DFT results

Q: What does HSE06 give for the CoNi3Cu2(100) surface (space group Pmn2_1) (slab thickness = 7.4 Å) (remark: doubtful)?
A: The WF is 4.16 eV.